MACE-MPA-0 (machine-learned potential) run on orthorhombic Ta₄Au in #69 finished: shear modulus (Hill average) = 54.92 GPa, Young's modulus (Hill average) = 150.9 GPa, Poisson's ratio (Hill average) = 0.374, longitudinal speed of sound in a polycrystal = 4.020 km/s, transverse speed of sound in a polycrystal = 1.806 km/s, elastic Debye temperature = 230.7 K
PBEsol run on trigonal Mg₃Hg₃Se₅Te in #156 finished: shear modulus (Hill average) = 13.50 GPa, Young's modulus (Hill average) = 36.95 GPa, elastic constant C11 = 71.20 GPa, elastic constant C12 = 39.38 GPa, elastic constant C13 = 32.49 GPa, elastic constant C33 = 69.85 GPa
MACE-MPA-0 (machine-learned potential) run on hexagonal Zr₃Pt₃Ge₂Si in #189 finished: shear modulus (Hill average) = 69.18 GPa, Young's modulus (Hill average) = 181.9 GPa, elastic constant C11 = 244.5 GPa, elastic constant C12 = 119.8 GPa, elastic constant C13 = 132.8 GPa, elastic constant C33 = 212.6 GPa
PET-OMat-S (machine-learned potential) run on cubic VCd₁₂ in #204 finished: shear modulus (Hill average) = 9.18 GPa, Young's modulus (Hill average) = 25.78 GPa, elastic constant C11 = 53.45 GPa, elastic constant C12 = 40.96 GPa, elastic constant C44 = 11.88 GPa, Poisson's ratio (Hill average) = 0.405
r²SCAN+rVV10 run on rhombohedral ZrS₂ in #166 finished: shear modulus (Hill average) = 21.75 GPa, Young's modulus (Hill average) = 54.67 GPa, elastic constant C11 = 140.9 GPa, elastic constant C12 = 29.41 GPa, elastic constant C13 = 9.67 GPa
r2SCAN run on Cd3CaO4 in Cmmm finished: shear modulus (Hill average) = 57.68 GPa, Young's modulus (Hill average) = 152.1 GPa, Poisson's ratio (Hill average) = 0.318, longitudinal speed of sound in a polycrystal = 5.609 km/s, transverse speed of sound in a polycrystal = 2.896 km/s
MACE-MPA-0 (machine-learned potential) run on tetragonal MnFe₂PtCo₂ in #99 finished: shear modulus (Hill average) = 70.16 GPa, Young's modulus (Hill average) = 188.0 GPa, elastic constant C11 = 260.6 GPa, elastic constant C12 = 130.0 GPa, elastic constant C13 = 189.9 GPa, elastic constant C33 = 233.7 GPa
PET-OMat-S (machine-learned potential) run on HfWO4 in P4/nmm finished: shear modulus (Hill average) = 130.5 GPa, Young's modulus (Hill average) = 333.4 GPa, Poisson's ratio (Hill average) = 0.277, longitudinal speed of sound in a polycrystal = 6.228 km/s, transverse speed of sound in a polycrystal = 3.458 km/s, elastic Debye temperature = 518.6 K